First-principles data

## GaSrB2O6 (space group R-3)
r²SCAN results
remark: without LO-TO splitting
ω_max(Γ): 1237 cm⁻¹

## ThLiNSe (space group R-3m)
optB88-vdW results
calculated Eg (direct): 1.942 eV

## FeCoScGe2 (space group I-4m2), (001) biaxial strain, ε = -0.75%
HSE06 results
volume per atom: 14.4 Å³ per atom

## Ag2Pt3Ba (space group P6/mmm)
HSE06 results
remark: without LO-TO splitting
ω_max(Γ): 203 cm⁻¹

## NbSrNO2 (space group Ima2)
PBEsol results
remark: without LO-TO splitting
ω_max(Γ): 947 cm⁻¹

## Cu2LaMg (space group Fm-3m), (111) biaxial strain, ε = +3.6%
HSE06 results
calculated VBM–CBM gap: 0.00 eV

## Al2Mg2S3Te2 (space group P-3m1), (0001) biaxial strain, ε = -0.8%
r²SCAN results
calculated Eg (direct): 3.289 eV

## ordered Cs0.5Rb0.5InI3 (space group Cm)
PET-OMAD-S+D3(BJ) (machine-learned potential) results
minimum optical phonon frequency ω_min at the Γ point (imaginary modes negative): 20.30 cm⁻¹

## NbHfP2 (space group R3m)
SCAN results
volume per atom: 16.9 Å³ per atom

## NiIr2Ba (space group R3m)
r²SCAN+rVV10 results
DOS within ~0.2 eV of EF: 0.949 states/eV per atom
mean Fermi velocity ⟨vF⟩: 1.070 10⁵ m/s

## V2Cu2MgBaO8 (space group P-3)
r²SCAN results
volume per atom: 12.4 Å³ per atom

## PbHgS2 (space group Cm)
BEEF-vdW results
calculated Eg (direct): 1.186 eV

## PtW3Hf2 (space group R-3m)
r²SCAN results
D_calc: 17.12 g/cm³
average nearest-neighbor distance ⟨dNN⟩: 2.785 Å
lattice parameter along the a axis: 5.231 Å
unit-cell edge length c: 13.55 Å
mean W-site bond distance (CN = 6): 2.649 Å

## Cs2SeI4 (space group I4/mmm), (001) biaxial strain, ε = -1.2%
SOGGA results
calculated VBM–CBM gap: 1.49 eV

## VInSe2 (space group P-6m2), [0001]–[1-100] shear strain: +2.25%
MACE-MPA-0 (machine-learned potential) results
remark: without LO-TO splitting
ω_max(Γ): 284 cm⁻¹

## IrSrGe3 (space group I4mm), fixed SrNiGe3 cell
r²SCAN+rVV10 results
DOS within ~0.2 eV of EF: 0.311 states/eV per atom